Crystal  System  Theory  Remark  Result
an N vacancy near the interface of pseudomorphic Al0.25Ga0.75N on GaN(0001)  1.6 Å into the GaN from interface 1, the Ga face, (0001), of GaN against Al0.25Ga0.75N, at a site bonded to 4 Ga  hybrid DFT (HSE06)  one site in one model; a metastable level; this method missed its lab check  vertical level above valence band of GaN (charge +3 to +2) 1.45 eV; relaxation energy after the vertical transition (charge +3 to +2) 0.95 eV; vertical level above valence band of GaN (charge +2 to +3) -0.33 eV; relaxation energy after the vertical transition (charge +2 to +3) 0.83 eV; mass-weighted displacement ΔQ between the charge states (+3/+2) 3.9 amu^½ Å
vacant N site near the interface of SiO2 on both polar faces of GaN  d = 1.3 Å from interface 1 into GaN, (0001) Ga-face of GaN abutting SiO2, NN: 4 Ga  hybrid DFT (HSE06)  one site in one model; one charge is only metastable; the defect moves or rebonds away from this site; includes a wider rearrangement of the stack; this method missed its lab check; includes rebonding  vertical level above valence band of GaN (charge -2 to -1) 3.05 eV; relaxation energy after the vertical transition (charge -2 to -1) 1.29 eV; mass-weighted displacement ΔQ between the charge states (-1/-2) 21.8 amu^½ Å
vacant N site near the interface of Si3N4 on both polar faces of GaN  interface 1 between GaN (Ga face, (0001)) and amorphous Si3N4, 3.7 Å into the Si3N4, 3 Si nearest neighbours  hybrid DFT (HSE06)  one site in one model; a metastable level; the defect moves or rebonds away from this site; includes a wider rearrangement of the stack; not converged with the cell's size; this method missed its lab check; includes rebonding  vertical level above valence band of GaN (charge 0 to +1) 0.91 eV; relaxation energy after the vertical transition (charge 0 to +1) 1.84 eV; mass-weighted displacement ΔQ between the charge states (+1/0) 15.4 amu^½ Å
V_O near the Al2O3/GaN(0001) interface  interface 1 between GaN (Ga face, (0001)) and amorphous Al2O3, 3.6 Å into the Al2O3, 3 Al nearest neighbours  hybrid DFT (HSE06)  one site in one model; a metastable level; a lower structure may be missing; this method missed its lab check; includes rebonding  vertical level above valence band of GaN (charge +1 to +2) 0.98 eV; relaxation energy after the vertical transition (charge +1 to +2) 1.73 eV; mass-weighted displacement ΔQ between the charge states (+2/+1) 4.4 amu^½ Å